DFT results

Formula  Functional  Place-exchange energy with a surface atom [eV]
a single W adatom on Al(111) under 1.5% of biaxial tension  r²SCAN+rVV10  -2.675